DFT results

| Formula | Space group | Method | Total magnetic moment per atom [μB per atom] |
|---|---|---|---|
| Y2Ni5Pt5 | Pmmm | r²SCAN | 0.29 |
| Ac3Al2CrO9 | P-3m1 | r2SCAN+U | 0.00 |
| Nb$_2$O$_2$F$_3$ | C2/c, monoclinic | r²SCAN | 0.00 |
| V$_3$Co$_2$Pt$_3$ | Pmmm, orthorhombic | r²SCAN | 0.00 |